DFT results

We ran MACE-MPA-0 (machine-learned potential) on Ga<sub>2</sub>AlIn<sub>9</sub>As<sub>12</sub> in Cm, monoclinic and found that its heat of formation is -0.26 eV per atom.
We ran PET-OMAD-S (machine-learned potential) on SnGeSe2S2 in P2/m (remark: doubtful: it includes the strain energy of another functional's geometry) and found that its heat of formation is -0.29 eV per atom.
When ZrHf2SiO8 in Pmmm is calculated with DFT-r2SCAN, the heat of formation is -3.32 eV per atom.
We ran DFT-PBE on a 2D sheet of PdTa<sub>2</sub>S<sub>6</sub> in C2/m, monoclinic (1L nanosheet) (remark: doubtful: it includes the strain energy of another functional's geometry) and found that its heat of formation is -0.91 eV per atom.
We ran optB88-vdW on In3Ga3SbAs5 in Cm (remark: doubtful: it includes the strain energy of another functional's geometry) and found that its heat of formation is -0.22 eV per atom.
We ran r2SCAN+rVV10 on ZrW<sub>2</sub>TaSe<sub>5</sub>S<sub>3</sub> in Pm, monoclinic (remark: doubtful: it includes the strain energy of another functional's geometry) and found that its heat of formation is -0.93 eV per atom.
When Au3CuSn4 in C2/m is calculated with DFT-PBEsol, the heat of formation is -0.18 eV per atom.
We ran DFT-PBE on AlCuNiAg in P4mm, tetragonal (remark: doubtful: it includes the strain energy of another functional's geometry) and found that its heat of formation is -0.15 eV per atom.
We ran DFT-PBEsol on ZnMgSiO<sub>4</sub> in Imma, orthorhombic and found that its heat of formation is -2.45 eV per atom.
When InAlAg<sub>2</sub>Cl<sub>8</sub> in P-1, triclinic is calculated with DFT-r2SCAN (remark: doubtful: it includes the strain energy of another functional's geometry), the heat of formation is -1.22 eV per atom.
We ran DFT-PBEsol on HfWCN in P3m1 and found that its heat of formation is -0.74 eV per atom.
When KCsBr<sub>2</sub> in P-3m1, trigonal is calculated with PET-OMat-S (machine-learned potential), the heat of formation is -1.86 eV per atom.
When MgSr<sub>2</sub>B<sub>2</sub>S<sub>6</sub> in C2/m, monoclinic is calculated with DFT-PBEsol, the heat of formation is -1.24 eV per atom.
When manganese monoantimonide (MnSb) in P6<sub>3</sub>/mmc, hexagonal is calculated with MACE-MPA-0 (machine-learned potential), the heat of formation is -0.06 eV per atom. In the lab, it shows a formation enthalpy of -27.2 kJ/mol (hexagonal, 298 K).
We ran PET-OMAD-S (machine-learned potential) on Pt<sub>2</sub>GeSi in Pmc2<sub>1</sub>, orthorhombic and found that its heat of formation is -0.61 eV per atom.
We ran DFT (LDA) on Al<sub>2</sub>PAs in Pmn2<sub>1</sub>, orthorhombic and found that its heat of formation is -0.56 eV per atom.
We ran SevenNet-0 (machine-learned potential) on Sc<sub>4</sub>Y<sub>3</sub>LaO<sub>12</sub> in Pm, monoclinic and found that its heat of formation is -3.57 eV per atom.
We ran PET-OMat-S+D3(BJ) (machine-learned potential) on a sheet of Hg3AsSe3SI in P63mc (1 layer) and found that its heat of formation is -0.09 eV per atom.
We ran DFT (LDA) on SnGeTeSe in Pm (remark: doubtful: it includes the strain energy of another functional's geometry) and found that its heat of formation is -0.19 eV per atom.
We ran DFT-PBEsol on In<sub>2</sub>PAs in R3m, rhombohedral and found that its heat of formation is -0.20 eV per atom.
When LaYAl2O6 in R32 is calculated with MACE-MPA-0 (machine-learned potential), the heat of formation is -3.44 eV per atom.
When Mn<sub>4</sub>SrBa<sub>3</sub>O<sub>12</sub> in P-3m1, trigonal is calculated with DFT-PBE (remark: not the ground state), the heat of formation is -2.26 eV per atom.
We ran DFT-PBEsol on Cs2MnF6 in Fm-3m and found that its heat of formation is -2.75 eV per atom.
When Al<sub>4</sub>ZnMgO<sub>8</sub> in F-43m, cubic is calculated with DFT-r2SCAN (remark: doubtful: it includes the strain energy of another functional's geometry), the heat of formation is -3.13 eV per atom.
We ran PW91 on LuNaO<sub>2</sub> in I4<sub>1</sub>/amd, tetragonal (remark: doubtful: it includes the strain energy of another functional's geometry) and found that its heat of formation is -2.80 eV per atom.
When a 2D sheet of ScSbSeTe<sub>2</sub> in R3m, rhombohedral (1L nanosheet) is calculated with DFT (LDA) (remark: doubtful: it includes the strain energy of another functional's geometry), the heat of formation is -0.69 eV per atom.
We ran DFT-PBE on NbW<sub>2</sub>VO<sub>8</sub> in Pmmm, orthorhombic (remark: doubtful: it includes the strain energy of another functional's geometry) and found that its heat of formation is -2.14 eV per atom.
We ran WC on Pb<sub>2</sub>SnSi in P3m1, trigonal and found that its heat of formation is 0.38 eV per atom.
We ran DFT-r2SCAN on IrCoGeSi in P21 and found that its heat of formation is -0.26 eV per atom.
We ran DFT (LDA) on Nb<sub>4</sub>C<sub>3</sub>N<sub>2</sub> in C2/m, monoclinic (remark: doubtful: it includes the strain energy of another functional's geometry) and found that its heat of formation is -0.58 eV per atom.
We ran MACE-MPA-0 (machine-learned potential) on PdCoIr2Si8 in Cmmm and found that its heat of formation is -0.42 eV per atom.
When Ga<sub>2</sub>PAs in Pmn2<sub>1</sub>, orthorhombic is calculated with DFT-PBE, the heat of formation is -0.37 eV per atom.